DFT results

At the r2SCAN+rVV10 on r2SCAN geometries level, one impact of a neutral 35 eV Ar atom on F-Si(100)(2×1) with one Si-F bond on each dimer atom (incident along the normal, aimed at a point 0.1 Å from the highest atom, which is F, on a line that passes 0.11 Å from F 1.5 Å above the top and 0.60 Å from Si at the top, slab at 0 K) (remark: not checked against measurements; a longer run might end differently; one trajectory, not a mean) shows a lasting energy change (of the relaxed slab and whatever left it, at rest, over the untouched slab and the free projectile) of 3.24 eV. At the RPBE on r2SCAN geometries level, one impact of a neutral 15 eV Ar atom on GaN(0001) covered with ¾ Cl per top-layer Ga (incident along the normal, aimed at a point 0.1 Å from the highest Ga atom, on a line that passes 1.78 Å from Cl 1.8 Å above the top and 1.85 Å from Cl 1.8 Å above the top, slab at 0 K) (remark: not checked against measurements; one trajectory, not a mean; too near zero to tell its sign) shows a lasting energy change (of the relaxed slab and whatever left it, at rest, over the untouched slab and the free projectile) of -0.03 eV. According to DFT-r2SCAN, one impact of a neutral 25 eV Ar atom on pristine (100)-oriented Si<sub>0.5</sub>Ge<sub>0.5</sub> surface with p(2×2)-ordered asymmetric dimers (incident along the normal, aimed at a point 0.1 Å from the highest atom, which is Ge, on a line that passes 0.09 Å from Ge at the top and 1.84 Å from Ge 1.7 Å below the top, slab at 0 K) (remark: not checked against measurements; a longer run might end differently; one trajectory, not a mean) has a lasting energy change (of the relaxed slab and whatever left it, at rest, over the untouched slab and the free projectile) of 3.47 eV. At the PBEsol on r2SCAN geometries level, one impact of a neutral 25 eV Cl atom on bare (0001) surface of β-Si<sub>3</sub>N<sub>4</sub> in a reconstructed form (incident along the normal, on a line that passes 1.78 Å from N 0.8 Å below the top and 0.46 Å from Si 1.9 Å below the top, slab at 0 K) (remark: not checked against measurements; one trajectory, not a mean) shows a lasting energy change (of the relaxed slab holding the Cl and whatever left it, at rest, over the untouched slab and the free projectile) of -1.88 eV. At the r2SCAN+rVV10 on r2SCAN geometries level, one impact of a neutral 25 eV Ar atom on reconstructed variant of F-bearing amorphous SiO<sub>2</sub> (incident along the normal, aimed at a point 0.1 Å from the highest atom, which is F, on a line that passes 0.10 Å from F 0.8 Å above the top and 1.02 Å from Si 0.4 Å below the top, slab at 0 K) (remark: not checked against measurements; a longer run might end differently; the slab is thin for this impact; one trajectory, not a mean; a learned potential made the glass) shows a lasting energy change (of the relaxed slab and whatever left it, at rest, over the untouched slab and the free projectile) of 4.62 eV. At the RPBE on r2SCAN geometries level, one impact of a neutral 25 eV Ar atom on hydroxylated monoclinic HfO2(-111), with 2.3 terminal OH and 2.3 bridging OH per nm² (incident along the normal, on a line that passes 0.89 Å from O 1.8 Å below the top and 1.97 Å from O 1.3 Å below the top, slab at 0 K) (remark: not checked against measurements; one trajectory, not a mean; too near zero to tell its sign) shows a lasting energy change (of the relaxed slab and whatever left it, at rest, over the untouched slab and the free projectile) of 0.22 eV. According to DFT-r2SCAN, one impact of a neutral 25 eV Ar atom on tungsten (110) after deposition of 7.1 Cl per nm² onto the bare surface (incident along the normal, on a line that passes 1.48 Å from Cl 1.9 Å above the top and 0.57 Å from W at the top, slab at 0 K) (remark: not checked against measurements; one trajectory, not a mean) has a lasting energy change (of the relaxed slab and whatever left it, at rest, over the untouched slab and the free projectile) of 1.68 eV. At the DFT-r2SCAN level, one impact of a neutral 25 eV Ar atom on Cl-Ge(100)(2×1) with one Ge-Cl bond on each dimer atom (incident along the normal, aimed at a point 0.1 Å from the highest atom, which is Cl, on a line that passes 0.10 Å from Cl 2.0 Å above the top and 0.69 Å from Ge at the top, slab at 0 K) (remark: not checked against measurements; not converged with the k-mesh; one trajectory, not a mean) shows a lasting energy change (of the relaxed slab and whatever left it, at rest, over the untouched slab and the free projectile) of 3.90 eV. According to DFT-r2SCAN, one impact of a neutral 50 eV Ar atom on free sheet of graphene (incident along the normal, on a line that passes 0.76 Å from C at the top and 0.86 Å from C at the top, slab at 0 K) (remark: not checked against measurements; one trajectory, not a mean) has a lasting energy change (of the relaxed slab and whatever left it, at rest, over the untouched slab and the free projectile) of 10.64 eV.